Computed values

When triclinic C₄H₁₀O (space group P1) (P = 1.5 GPa) is calculated with r²SCAN+D3(BJ) (remark: without LO-TO splitting), the highest-frequency Γ mode without LO–TO splitting is 3393 cm^-1.
We ran MACE-MPA-0 (machine-learned potential) on monoclinic Au₆Si₂O₇ (space group C2/m) (remark: without LO-TO splitting) and found that its highest-frequency Γ mode without LO–TO splitting is 1039 cm^-1.
We ran PET-OMat-S (machine-learned potential) on orthorhombic YAgAl (space group Pnma) (remark: without LO-TO splitting) and found that its highest-frequency Γ mode without LO–TO splitting is 273 cm^-1.
We ran PET-MAD-S 1.6 (machine-learned potential) on tetragonal LaPtAuAl₂ (space group P4/nmm) (remark: without LO-TO splitting) and found that its highest-frequency Γ mode without LO–TO splitting is 299 cm^-1.
When tetragonal Fe₂NiB₂ (space group P4/mbm) is calculated with LDA (remark: doubtful; without LO-TO splitting), the highest-frequency Γ mode without LO–TO splitting is 768 cm^-1.
When tetragonal BeCd₄Te₅ (space group I-4) is calculated with r²SCAN (remark: without LO-TO splitting), the highest-frequency Γ mode without LO–TO splitting is 404 cm^-1.
When MgCdSeTe (space group R3m) (+1% biaxial strain in the (10-10) plane) is calculated with GGA-PBEsol (remark: without LO-TO splitting), the highest-frequency Γ mode without LO–TO splitting is 242 cm^-1.
We ran GGA-PBEsol on rhombohedral Ga₃Se₂ (space group R-3m) (remark: without LO-TO splitting) and found that its highest-frequency Γ mode without LO–TO splitting is 165 cm^-1.